Computed values

[r2SCAN] Mn5Fe in Amm2: density = 8.869 g/cm3, mean NN distance = 2.426 Å, lattice constant a = 3.946 Å, lattice constant b = 2.453 Å, c-axis length = 12.79 Å, ⟨dNN⟩ (Fe site, 12-fold coordination) = 2.438 Å
[HSEsol] trigonal HgMg₃S₃Te in P3m1: computed Eg^dir = 0.844 eV
[HSE06] trigonal AgBaFeNaO₈V₂ in P3m1, +2% biaxial strain in the (0001) plane, other dimensions held: strain energy Es = 6.606 meV/atom, average in-plane stress (σxx + σyy)/2 (tensile > 0) = 4.095 GPa
[PBEsol] orthorhombic Ga₂SeTe₂ in Imm2, +2.25% uniaxial strain along [100]: volume per atom = 29 Å3/atom